Computed values

Sr2SnO4 (P42/ncm), Sn and Sr on each other's sites, charge: 0 by r²SCAN → energy cost of swapping two nearby atoms 4.33 eV
Cr3Ba2As2O2 (I4/mmm), barium–chromium anti-site defect pair, charge: 0 by r²SCAN (remark: ends as another defect, in which an exchanged atom lies far from the site that it was given) → energy cost of swapping two nearby atoms 3.75 eV